Calculated properties

formula & system & theory & remark & s-projected atomic spin population (PAW sphere) [electrons] & p-electron spin moment of the atom within its PAW sphere [electrons] \\
\hline
amorphous InGaZnO4 & O atom (neighbours Zn at 1.96 Å (which has 4 O), Ga at 2.07 Å (5 O), In at 2.28 Å (6 O), In at 2.31 Å (5 O); 2.84 Å from the defect) at an O vacancy holding two H (charge +1; as one H on metal and a hydroxyl; the missing O was bonded to 1 In and 2 Ga; nearest metals Ga at 2.0 Å, Ga at 2.2 Å, In at 2.3 Å, Zn at 2.9 Å and Zn at 3.0 Å) & HSE06 on r2SCAN geometries & a learned potential made the glass; it may ionize in a larger cell; this form is never the stable one in HSE06 & 0.008 & 0.040 \\